{"formula": "Ra2PbCeO6", "sg": "R-3, no. 148", "xc": "DFT (r2SCAN)", "mh* (ab plane) [m0]": 1.3, "effective hole mass along the crystallographic c axis [m0]": 1.2}
{"formula": "C6H8Cl2N4S2", "sg": "P21/c", "xc": "r2SCAN+rVV10", "hole eff. mass (b direction) [m0]": 1.4, "effective hole mass along a direction tilted 16° from the c axis [m0]": 1.5, "mh* (16° from a*) [m0]": 2.6}
{"formula": "CsMnSn3O8", "sg": "P1, no. 1", "xc": "r2SCAN+U", "mh* (26° from a*) [m0]": 3.5, "hole effective mass along a direction 10° from [01−1] [m0]": 8.9, "hole effective mass along a direction 10° from [111] [m0]": 31}
{"formula": "PbSn2Br6", "sg": "R-3m, no. 166", "xc": "r2SCAN+rVV10", "mh* (ab plane) [m0]": 1.2, "effective hole mass along the crystallographic c axis [m0]": 28}